a shorted capacitor of polar (Pca21) Hf0.5Zr0.5O2 (001) between RuAl(110) electrodes, 8 cation planes thick, ordered alloy, CsCl-type RuAl strained to fit the film, abrupt single-domain model, polarization counted from cubic fluorite, polarized from bottom to top, with one O moved from the film's outermost layer into the electrode at the bottom interface, one per 79 Å², neutral cell | LDA on r2SCAN+rVV10 geometries (remark: not checked against measurements; an unfinished lab check has two electrodes in the wrong order) | energy cost of moving the O atom from the film into the electrode 2.25 eV
short-circuited IrO₂(100)/Pca2_1-Hf₀.₅Zr₀.₅O₂(001)/IrO₂(100) heterostructure with each electrode terminated by its O plane, 8 cation planes thick, ordered alloy, rutile IrO2 strained to fit the film, abrupt single-domain model, polarization counted from cubic fluorite, polarized from bottom to top, with one O moved from the film's outermost layer into the electrode at the bottom interface, one per 79 Å², neutral cell | spin-polarized r2SCAN+rVV10 on geometries relaxed without spin (remark: not checked against measurements; the defect is spread over several sites; an unfinished lab check has two electrodes in the wrong order; the film became distorted at an interface) | energy cost of moving the O atom from the film into the electrode 5.29 eV
a shorted capacitor of polar (Pca21) Hf0.5Zr0.5O2 (001) between RhAl(110) electrodes, 8 cation planes thick, ordered alloy, CsCl-type RhAl strained to fit the film, abrupt single-domain model, polarization counted from cubic fluorite, polarized from bottom to top, with one O moved from the film's outermost layer into the electrode at the bottom interface, one per 79 Å², neutral cell | PBEsol with a finer k-mesh on r2SCAN+rVV10 geometries (remark: not checked against measurements; an electrode reconstructed; an unfinished lab check has two electrodes in the wrong order) | energy cost of moving the O atom from the film into the electrode 1.38 eV
metal-ferroelectric-metal stack of (001)-oriented Pca2_1 Hf₀.₅Zr₀.₅O₂ and Si-terminated WSi₂(001) at zero bias, 8 cation planes thick, ordered alloy, tetragonal WSi2 strained to fit the film, abrupt single-domain model, polarization counted from cubic fluorite, polarized from bottom to top, with one O moved from the film's outermost layer into the electrode at the bottom interface, one per 53 Å², neutral cell | r2SCAN+rVV10 (remark: not checked against measurements; an unfinished lab check has two electrodes in the wrong order) | energy cost of moving the O atom from the film into the electrode 3.82 eV